Simulation summary

## WTi2C2Si (space group P3m1), neutral H interstitial, 48-atom cell
r2SCAN+D3(BJ)+SOC results
electronic density of states near the Fermi level (within about 0.4 eV): 0.372 states/eV per atom

## Mg5CaP4 (space group P-3m1, No. 164), neutral vacancy on the P sublattice (V_{P}) (next to 7 Mg), supercell size: 40 atoms
r²SCAN results
remark: doubtful
cell spin magnetic moment: 1 μB

## ordered Ga0.4Al0.6Sb (space group Cm, No. 8)
MACE-MPA-0 (machine-learned potential) results
formation energy from the elements: -0.2 eV per atom

## NiPd2, (001)-cut slab, roughly 12 Å in thickness, a {110} face of the cubic parent, outermost palladium substituted with platinum
PBEsol results
workfunction: 5.3 eV

## ordered ScTe0.5S0.5 (space group P6_3/mmc, No. 194), neutral vacancy on the Sc sublattice (V_{Sc}), supercell size: 32 atoms, reference: pure elements
r²SCAN results
E_f: 1.5 eV

## antifluorite magnesium germanide (space group Fm-3m, No. 225), Hf replacing Mg (Hf_{Mg}), site fraction 1/16
AM05 results
largest single-site spin moment (m_max): 0.000 μB

## Zn5MgO6 (space group Pm, No. 6), Ag replacing Zn (Ag_{Zn}) (site 3 of 5), site fraction 1/10
r2SCAN+D3(BJ) results
cell spin magnetic moment: 1 μB
largest single-site spin moment (m_max): 0.296 μB

## lithium niobite (space group R3m, No. 160), (11-20) surface, film thickness 5.8 Å
PBEsol results
surface energy γ: 2.4 J m⁻²

## Au5CuSn6 (space group P-31m), (11-20) surface, 7.4 Å film
HSE06 results
workfunction: 4.3 eV

## Au3Ag2Sn3 (space group P63/mcm), (11-20) surface, 8.2 Å film
PBEsol results
remark: doubtful: the cells may differ in a second way, such as a distortion that only some of them made, so their differences needn't come from the stated change
surface energy γ: 0.6 J m⁻²

## NiPuC2 (space group Amm2, No. 38)
r²SCAN results
atomic volume: 13 Å^3/atom

## Hf2Ni3Cu4 (space group C2/m), Mn substituting for Hf, 1 in 8
HSE06 results
electronic density of states near the Fermi level (within about 0.4 eV): 0.344 states/eV per atom
spin polarisation in the vicinity of the Fermi level: 3.28 %
cell spin magnetic moment: 4.261 μB
largest single-site spin moment (m_max): 4.377 μB

## CdCa2O3 (space group Immm, No. 71), (001) surface, film thickness 15.0 Å
r²SCAN results
calculated Eg: 1.9 eV

## SnAuSb (space group F-43m, No. 216), neutral Au interstitial (Au_{i}), supercell size: 24 atoms, reference: pure elements
r2SCAN+D3(BJ) results
E_f: 0.9 eV

## HgNiF6 (space group R-3, No. 148), neutral Li in an interstitial position (Li_{i}), supercell size: 32 atoms
vdW-DF results
calculated largest energy gap near the Fermi level: 0.898 eV
calculated occupied-unoccupied gap: 0.028 eV

## K2CaSnO4 (space group P2/m), Cl substituting for O (next to 1 Ca and 2 Sn), 1 in 16
r²SCAN results
substitution energy E_sub: 2.9 eV